- amorphous form of InGaZnO4, In atom (bonded to 6 O; 3.47 Å from the defect) at an O vacancy holding one H (charge +1; as H on metal; the missing O was bonded to 2 Ga and 1 Zn; nearest metals Ga at 1.8 Å, Zn at 2.0 Å, Ga at 2.8 Å, In at 2.9 Å and In at 3.4 Å): HSE06 on r2SCAN geometries (remark: such values missed their lab check, which had only other elements; a learned potential made the glass; includes a lasting rearrangement of the glass; the sign means little, as η is near 1) quadrupole coupling C_Q of ¹¹⁵In -150 MHz